Simulation summary

Compound; Symmetry; Case; Functional; Remark; Result
Cu2Fe; Fmmm, no. 69; biaxially strained by +1.5% in the (001) plane; GAM; not the ground state; net moment 0.00 μB per atom
MnPd3PtNi3; P-4m2; -; LDA; doubtful; "density of states within about 0.2 eV of the Fermi level 1.451 states/eV per atom; spin polarisation near the Fermi level -15.48 %; largest spin moment on one atom 3.115 μB"
C6H11NS5; P1, no. 1; -; r2SCAN+D3(BJ); -; calculated smallest direct gap 2.341 eV
AlFeO4; I41md, no. 109; -; r²SCAN; -; "density of states within about 0.4 eV of the Fermi level 0.120 states/eV per atom; largest spin moment on one atom 2.271 μB"
PbO2 (plumbic oxide); Pnma, no. 62; biaxially strained by -0.75% in the (010) plane; MACE-MPA-0 (machine-learned potential); -; "energy relative to the unstrained cell 0.777 meV/atom; mean in-plane stress, positive in tension -1.206 GPa"
PbHgTe2; C2/m; -2.4% biaxial strain in the (010) plane, other dimensions held; r²SCAN; -; "density of states within about 0.4 eV of the Fermi level 0.281 states/eV per atom; energy relative to the unstrained cell 13.02 meV/atom; mean in-plane stress, positive in tension -2.871 GPa"
CrVZr4N6; C2/m, no. 12; -; r²SCAN; -; "density 6.774 g/cm³; mean distance to the nearest neighbour 2.006 Å; lattice constant a 12.52 Å; lattice constant b 3.105 Å; lattice constant c 7.273 Å; β of the conventional cell 106.9 °"
SnCdTe2; P4/mmm, no. 123; -; GAM; -; volume 33.9 Å³ per atom
Mo3Nb2Ta; P2/m, no. 10; biaxially strained by -1.5% in the (001) plane; r²SCAN; -; "density of states within about 0.2 eV of the Fermi level 0.634 states/eV per atom; energy relative to the unstrained cell 5.442 meV/atom; mean in-plane stress, positive in tension -3.221 GPa"
H2Ca2O3; P-3m1, no. 164; uniaxial strain ∥ [11-20]: +1.6%, transverse dimensions constant; ωB97X; -; calculated band gap 10.25 eV
ordered Cd0.8Hg0.2Te0.4Se0.6; Cm, no. 8; biaxially strained by +1.5% in the (100) plane; PBEsol; -; "energy relative to the unstrained cell 2.787 meV/atom; mean in-plane stress, positive in tension 1.079 GPa"
AuCu3-type Al3Pu; -; biaxially strained by +3% in the (001) plane; rVV10; -; "density of states within about 0.4 eV of the Fermi level 1.157 states/eV per atom; energy relative to the unstrained cell 16.75 meV/atom; mean in-plane stress, positive in tension 4.226 GPa"